With rev-vdW-DF2//r²SCAN+rVV10, we obtain for an inhibitor layer of butyltrihydroxysilane (bound by Si(nBu)(OH)3 → SiC4H11O3* + ½ H2) on clean (0001) surface of ruthenium (surface cell area 1.57 nm²) (remark: r2SCAN+rVV10 missed its lab check on layers' densities and losses) an areal density at saturation (limit: no sites left, or further molecules bound more than 1.3 eV less strongly than the first) of 5.1 molecules per nm². Calculations on an inhibitor layer of butanethiol (bound by BuSH + OH* → C4H9S* + H2O) on a-HfO2 (6.7 OH/nm²) (surface cell area 1.19 nm²) with r²SCAN+rVV10 (remark: this method missed its lab check on layers' densities and losses; one patch of a glass that a learned potential made) yield an areal density at saturation (limit: no sites left, or further molecules bound more than 0.6 eV less strongly than the first) of 3.3 molecules per nm². With optB88-vdW//r²SCAN+rVV10, we obtain for an inhibitor layer of trimethoxy(phenyl)silane (bound by SiPh(OMe)3 → SiC9H13O3* + ½ H2) on clean (110) surface of tungsten (surface cell area 1.48 nm²) (remark: r2SCAN+rVV10 missed its lab check on layers' densities and losses; a molecule has in effect broken) an areal density at saturation (limit: no sites left, or further molecules bound more than 2.0 eV less strongly than the first) of 1.3 molecules per nm². With ωB97M-V//r²SCAN+rVV10, we obtain for an inhibitor layer of methoxytrimethylsilane (bound by SiMe3(OMe) + H* → SiC3H9* + CH4O) on methylated amorphous SiO2 as a model for SiOCH, with 2.8 Si–CH3 nm⁻² and 1.4 OH nm⁻² (surface cell area 1.45 nm²) (remark: r2SCAN+rVV10 missed its lab check on layers' densities and losses; another form might fill its gaps; one patch of a glass that a learned potential made; the slab may have a lower form; this layer may not form) an areal density at saturation (limit: no sites left, or further molecules bound more than 0.5 eV less strongly than the first) of 0.7 molecules per nm². Calculations on an inhibitor layer of CF3COOH (bound by CF3COOH + NH2* → C2O2F3* + NH3) on amorphous Si3N4 with 4.3×10¹⁴ cm⁻² NH2 and 4.3×10¹⁴ cm⁻² NH (surface cell area 1.16 nm²) with HSE06-D3(BJ)//r²SCAN+rVV10 (remark: r2SCAN+rVV10 missed its lab check on layers' densities and losses; one patch of a glass that a learned potential made; the slab has a lower form) yield an areal density at saturation (limit: no sites left, or further molecules bound more than 0.7 eV less strongly than the first) of 3.4 molecules per nm². With RPBE//r²SCAN+rVV10, we obtain for an inhibitor layer of 1,3-diisopropylimidazol-2-ylidene (bound by IiPr → IiPr*) on clean (111) surface of copper (surface cell area 1.48 nm²) (remark: r2SCAN+rVV10 missed its lab check on layers' densities and losses) an areal density at saturation (limit: no sites left, or further molecules bound more than 0.5 eV less strongly than the first) of 1.3 molecules per nm². Calculations on an inhibitor layer of (tert-butyl)(dimethylamino)dimethylsilane (bound by SiMe2(tBu)(NMe2) + H* → SiC6H15* + C2H7N) on amorphous Al2O3 with 7.2 OH per nm² (1.11 nm² cell) with HSE06-D3(BJ)//r²SCAN+rVV10 (remark: r2SCAN+rVV10 missed its lab check on layers' densities and losses; one patch of a glass that a learned potential made; the slab has a lower form; this layer may not form) yield an areal density at saturation (limit: no sites left, or further molecules bound more than 0.6 eV less strongly than the first) of 1.8 molecules per nm². With RPBE//r²SCAN+rVV10, we obtain for an inhibitor layer of diethyl sulfide (bound by Et2S → C2H5S* + C2H5*) on bare TiN(100) (1.78 nm² cell) (remark: r2SCAN+rVV10 missed its lab check on layers' densities and losses) an areal density at saturation (limit: no sites left, or further molecules bound more than 0.5 eV less strongly than the first) of 1.7 molecules per nm². With RPBE//r²SCAN+rVV10, we obtain for an inhibitor layer of pentanenitrile (bound by BuCN → C5H8N* + ½ H2) on clean (110) surface of molybdenum (surface cell area 1.54 nm²) (remark: r2SCAN+rVV10 missed its lab check on layers' densities and losses) an areal density at saturation (limit: no sites left, or further molecules bound more than 2.0 eV less strongly than the first) of 2.6 molecules per nm².